Calculated properties

formula & symmetry & functional & Reuss bulk modulus at 300 K from a machine-learning interatomic potential [GPa] \\
\hline
CsLa$_2$CuSe$_4$ & Cmcm & a learned potential, Reuss's bound at 300 K, on a structure that the potential relaxed and DFT didn't & 43.9 \\